C/1H-WSe2 (one C atom, free-standing monolayer, one top-side V_Se) | transition-state theory on r2SCAN+rVV10 (remark: not checked against measurements; bonds of the sheet break open; only between two bound sites, not for getting free; rough, by a factor of ten or more; no tunnelling) | log10 k in s⁻¹ for penetration from the landing site, arrival from above, 25 °C -72.9 | log10 of the prefactor for crossing the barrier through the sheet in s⁻¹ (from where it lands from above, 25 °C) 13.1 | log10 k in s⁻¹ for penetration from the landing site, arrival from above, 400 °C -25.0 | log10 of the prefactor for crossing the barrier through the sheet in s⁻¹ (from where it lands from above, 400 °C) 13.1
one Br atom on free-standing monolayer 1H-WSe2 with two Se vacancies, one in each face and as close as they can be | transition-state theory on r2SCAN+rVV10 (remark: not checked against measurements; bonds of the sheet break open; new bonds form within the sheet; an electronic state is unsure; the atom probably desorbs more easily than it passes; rough, by a factor of ten or more; no tunnelling) | base-10 logarithm of the through-sheet barrier-crossing rate in s⁻¹ (from the landing position, 25 °C) -40.7 | log10(A / s⁻¹) for passage through the sheet from the landing site at 25 °C 12.4 | base-10 logarithm of the through-sheet barrier-crossing rate in s⁻¹ (from the landing position, 400 °C) -11.1 | log10(A / s⁻¹) for passage through the sheet from the landing site at 400 °C 12.4